Simulation summary

According to r2SCAN, an O atom (bonded to 4 In; 3.42 Å from the defect) at an O vacancy (charge 0; the missing O was bonded to 3 In; nearest metals In at 1.5 Å, In at 1.9 Å, In at 2.9 Å, In at 3.5 Å and In at 3.7 Å) in amorphous In-Ga-Zn oxide (In:Ga:Zn = 4:1:1) (remark: such values missed their lab check; a learned potential made the glass; the structure isn't a minimum in HSE06) has an electric quadrupole coupling constant C_Q of the O-17 nucleus of -1.98 MHz and a ηQ of 0.39.
According to HSE06 on r2SCAN geometries, an O atom (bonded to 3 Ga; 3.74 Å from the defect) at an O vacancy holding two H (charge 0; as two H on metals; the missing O was bonded to 1 In, 1 Ga and 2 Zn; nearest metals Ga at 1.9 Å, Zn at 2.2 Å, In at 2.4 Å, Zn at 2.5 Å and Ga at 3.5 Å) in InGaZnO4 (amorphous, quench rate = 3 K/ps) (remark: such values missed their lab check; a learned potential made the glass) has an electric quadrupole coupling constant C_Q of the O-17 nucleus of 4.24 MHz.